aqueous [Ru(OH)₂(H₂O)₄] complex, distorted octahedral, singlet by B3LYP-D4/C-PCM with no outer waters -> bond length from Ru to hydroxide 2.091 Å, shortest bond length from Ru to water 2.150 Å, longest bond length from Ru to water 2.223 Å